Calculated properties

amorphous InGaZnO₄ quenched at 3 K/ps, 24 Ga atoms, defect-free, quenched sample 7
functional: r2SCAN meta-GGA
remark: not checked against measurements; a learned potential made the glass
one-sigma scatter of initial-state 1s BE shifts among Ga atoms: 0.30 eV
minimum initial-state ΔBE(Ga 1s) referenced to the average BE: -0.51 eV
maximum initial-state Ga 1s binding-energy shift relative to the mean over these atoms: 0.65 eV